Computed values

Ti diffusion along the coincidence interface of Cu(111) with Ti-terminated TiN(111), matched at 4:3 surface cells, rotated by 30°, TiN strained by -2.4% and -2.4% by DFT (r2SCAN) (remark: this method missed its lab check; an idealized interface) -> energy of substitutional Ti relative to the lowest-energy Ti configuration there 0.00 eV, energy of the Ti_Cu–V_Cu pair relative to the most stable Ti state there 0.85 eV
titanium grain-boundary diffusion along the CSL Σ5 (310)[001] symmetric tilt boundary in face-centred cubic aluminum by DFT (r2SCAN) (remark: this method missed its lab check) -> energy of substitutional Ti relative to the lowest-energy Ti configuration there 0.00 eV, energy of the Ti_Al–V_Al pair relative to the most stable Ti state there 0.59 eV, energy penalty for Ti as an interstitial or interstitialcy relative to its most stable state there 0.44 eV